{"formula": "TaMoB2", "sg": "P21/m", "case": "(21-1) surface", "xc": "r²SCAN", "remark": "on (21−1), next to B, Mo and Ta", "r²SCAN barrier height ΔE‡ for dissociating adsorbed N₂ [eV]": 0.60, "E_ads(dissociated N₂, adjacent fragments, r2SCAN) [eV]": -2.19}
{"formula": "TmZrGa₄", "sg": "I-4m2, tetragonal", "case": "(001) surface", "xc": "r²SCAN", "remark": "on the Tm side of (001), next to Ga and Tm", "r²SCAN barrier height ΔE‡ for dissociating adsorbed N₂ [eV]": 0.49, "E_ads(dissociated N₂, adjacent fragments, r2SCAN) [eV]": -2.40}
{"formula": "Mn₃N", "sg": "P6₃22, hexagonal", "case": "(11-21) surface", "xc": "r²SCAN", "remark": "on (11−21), next to Mn", "r²SCAN barrier height ΔE‡ for dissociating adsorbed N₂ [eV]": 0.52, "E_ads(dissociated N₂, adjacent fragments, r2SCAN) [eV]": -2.50, "transition-state energy ETS for dissociative adsorption of N₂ (r²SCAN) [eV]": -0.22}
{"formula": "Tm₂Ru₂Sn", "sg": "P4/mbm, tetragonal", "case": "(201) surface", "xc": "r²SCAN", "remark": "on (201), next to Ru, Sn and Tm", "r²SCAN barrier height ΔE‡ for dissociating adsorbed N₂ [eV]": 1.81, "N₂ dissociation barrier starting from the gas-phase molecule at the r2SCAN level [eV]": 0.36, "E_ads(dissociated N₂, adjacent fragments, r2SCAN) [eV]": -0.07, "transition-state energy ETS for dissociative adsorption of N₂ (r²SCAN) [eV]": 0.36}
{"formula": "TiAl₁₂", "sg": "I4/m, tetragonal", "case": "(321) surface", "xc": "r²SCAN", "remark": "on (321), next to Al and Ti", "r²SCAN barrier height ΔE‡ for dissociating adsorbed N₂ [eV]": 0.97, "N₂ dissociation barrier starting from the gas-phase molecule at the r2SCAN level [eV]": 0.33, "E_ads(dissociated N₂, adjacent fragments, r2SCAN) [eV]": -2.61, "transition-state energy ETS for dissociative adsorption of N₂ (r²SCAN) [eV]": 0.33}
{"formula": "Sm₂Ru₂Sn", "sg": "C2/c, monoclinic", "case": "(11-1) surface", "xc": "r²SCAN", "remark": "on (11−1), next to Ru and Sm", "r²SCAN barrier height ΔE‡ for dissociating adsorbed N₂ [eV]": 1.26, "E_ads(dissociated N₂, adjacent fragments, r2SCAN) [eV]": -2.27}
{"formula": "ScRu3Al2", "sg": "Cmmm", "case": "(311) surface", "xc": "r²SCAN", "remark": "on (311), next to Al, Ru and Sc", "r²SCAN barrier height ΔE‡ for dissociating adsorbed N₂ [eV]": 1.30, "transition-state energy ETS for dissociative adsorption of N₂ (r²SCAN) [eV]": -0.05, "E_ads(dissociated N₂, adjacent fragments, r2SCAN) [eV]": -1.51}
{"formula": "Nd2Ni2In", "sg": "I41/amd", "case": "(001) surface", "xc": "r²SCAN", "remark": "on the Nd side of (001), next to Nd and Ni", "r²SCAN barrier height ΔE‡ for dissociating adsorbed N₂ [eV]": 1.46, "N₂ dissociation barrier starting from the gas-phase molecule at the r2SCAN level [eV]": 0.07, "E_ads(dissociated N₂, adjacent fragments, r2SCAN) [eV]": -2.43, "transition-state energy ETS for dissociative adsorption of N₂ (r²SCAN) [eV]": 0.07}